Calculated properties

When the (111) facet of Ti6Sn2O (Fm-3m) (9.5 Å film) is calculated with r2SCAN, the average DOS within approximately ±0.2 eV of the Fermi level is 1.288 states/eV per atom.